Simulation summary

PBEsol run on Mg2Zn3O5 [Imm2], -2.25% biaxial strain in the (001) plane, other dimensions held (remark: doubtful) finished: directionally averaged hole effective mass (harmonic mean) = 0.797 m0
LDA run on m-O2Zr, -2% strain applied along the [001] axis (remark: doubtful) finished: directionally averaged hole effective mass (harmonic mean) = 1.998 m0
TPSS run on CsCuO2 [Cmcm], -0.75% biaxial strain in the (001) plane (remark: doubtful) finished: directionally averaged hole effective mass (harmonic mean) = 3.521 m0
PBE run on GeSi9 [I-4] finished: directionally averaged hole effective mass (harmonic mean) = 0.208 m0
PBEsol+D3(BJ) run on HILi2O [Pnma] (remark: doubtful) finished: directionally averaged hole effective mass (harmonic mean) = 2.245 m0
rev-vdW-DF2 run on S7SeW4 [P3m1], uniaxially strained by -3% along [11-20], zero transverse strain finished: directionally averaged hole effective mass (harmonic mean) = 1.003 m0, energy relative to the unstrained structure = 13.43 meV/atom, uniaxial tensile stress (negative in compression) = -8.007 GPa
PBE run on GeSi7 [I-42m] finished: directionally averaged hole effective mass (harmonic mean) = 0.204 m0, polycrystalline shear modulus in the Voigt-Reuss-Hill approximation = 61.10 GPa, Young's modulus E in the Hill approximation = 148.0 GPa, second-order elastic constant C11 = 147.7 GPa, second-order elastic constant C12 = 54.14 GPa
PBE run on HfSi5N8 [Pm] finished: directionally averaged hole effective mass (harmonic mean) = 1.185 m0